Calculated properties

According to ωB97M-V//r2SCAN+rVV10, SiMe2(NMe2)2 adsorbed on amorphous SiO2 with 4.1 Si-CH3 per nm² (0.69 intact molecules per nm²) (remark: not checked against measurements; one small patch, and a learned potential made the glass) has an adsorbate binding energy Eb (more negative = stronger binding) of -0.72 eV. According to HSE06-D3//r2SCAN+rVV10, HI adsorbed on hydroxylated m-HfO2(-111), 2.3 terminal + 2.3 bridging OH nm⁻² (0.76 intact molecules per nm²) (remark: not checked against measurements; at best metastable, as a reacted form is lower in r2SCAN+rVV10) has an adsorbate binding energy Eb (more negative = stronger binding) of -0.65 eV.